We ran DD-r2SCANH with spin-orbit coupling on ScRhTe (F-43m) and found that its calculated band gap is 1.0 eV.
We ran r2SCAN+U+rVV10 on CrZr2O6 (P-1, no. 2) and found that its calculated band gap is 0.1 eV.
When AgHg2InS4 (I-4, no. 82) is calculated with HSE06, the calculated band gap is 0.9 eV.
We ran HSE06 on double perovskite Sr2LaBiO6 and found that its calculated band gap is 3.5 eV.